Simulation summary

At the r²SCAN level, tantalum on the zirconium site (next to 3 C) in AlCNZr3 (space group P-3m1, trigonal) (1 out of 18) shows a substitution energy of 0.06 eV. According to PBEsol, a (100)-oriented surface of Ca2CuFeO3Se (space group P4/nmm, tetragonal) (9.5 Å thick film) has a density of states N(E) averaged over approximately E_F ± 0.2 eV of 0.269 states/eV per atom, a DOS spin polarization near E_F of -53.26 % and a highest spin moment of any atom of 3.519 μ_B. At the HSE12s level, Al2Co4NbTi (space group P-4m2, tetragonal) shows a density of states N(E) averaged over approximately E_F ± 0.4 eV of 0.607 states/eV per atom. According to r²SCAN, C2TaTi (space group P-3m1, trigonal) has a density of states N(E) averaged over approximately E_F ± 0.4 eV of 0.250 states/eV per atom.